{"formula": "oxygen-vacancy–sulfur complex near the interface of an amorphous HfO2 film on amorphous SiO2", "case": "1.2 Å from interface 1 on the amorphous HfO2 side", "xc": "HISS", "remark": "one site in one model; a metastable level in HSE06; the defect moves or rebonds away from this site; includes a wider rearrangement of the stack; an unsure charge correction; the same calculation in HSE06 missed its lab check", "(+5/+4) charge transition level above the VBM of amorphous HfO2 [eV]": 1.48, "(+2/+1) charge transition level above the VBM of amorphous HfO2 [eV]": 3.14, "(+1/0) charge transition level above the VBM of amorphous HfO2 [eV]": 1.99}
{"formula": "oxygen-vacancy–hydrogen complex near the interface of an amorphous HfO2 film on amorphous Al2O3", "case": "5.0 Å from interface 1 on the amorphous Al2O3 side", "xc": "HSE", "remark": "one site in one model; the glass itself may hold the carrier; this method missed its lab check", "(+1/-1) charge transition level above the VBM of amorphous HfO2 [eV]": 4.63}